Computed values

According to rVV10, HgS2Sn in Pm (remark: without LO-TO splitting) has an ω_max(Γ) of 190 1/cm.
According to PBEsol, GaAlPSb in Pmm2 (+2% biaxial strain in the (010) plane) (remark: without LO-TO splitting) has an ω_max(Γ) of 386 1/cm.